First-principles data

Q: What does r²SCAN give for a Zn atom (bonded to 4 O; 3.50 Å from the defect) at interstitial H (charge +1; as a hydroxyl; nearest metals Ga at 2.5 Å, Zn at 2.6 Å, Zn at 2.9 Å, Zn at 2.9 Å and Zn at 3.0 Å) in amorphous Ga-Zn mixed oxide with a molar Ga-to-Zn ratio of 1:5 (remark: not checked against measurements; a learned potential made the glass; without the cell's charged background, about 0.2 eV higher per unit of positive charge; with the core hole its sign may differ)?
A: The Zn 1s binding energy shift without final-state effects, relative to the Zn average in the defect-free film is 0.22 eV and the ΔEB(Zn 1s, initial state) with respect to the same site in the defect-free cell is 0.02 eV.